First-principles data

## AlFe [Pm-3m], under uniaxial tension along [110], all other stress components relaxed
r2SCAN results
remark: a lower, probably false magnetic state was set aside; run without spin, though a magnetic state lies lower at the highest stress; past the first instability in r2SCAN
shortest Fe-Al distance (among the unstrained crystal's neighbours, at the highest stress): 2.41 Å
longest Fe-Al distance (among the unstrained crystal's neighbours, at the highest stress): 2.89 Å
shortest Fe-Fe distance (among the unstrained crystal's neighbours, at the highest stress): 2.68 Å
longest Fe-Fe distance (among the unstrained crystal's neighbours, at the highest stress): 3.25 Å
shortest Al-Al distance (among the unstrained crystal's neighbours, at the highest stress): 2.68 Å
longest Al-Al distance (among the unstrained crystal's neighbours, at the highest stress): 3.25 Å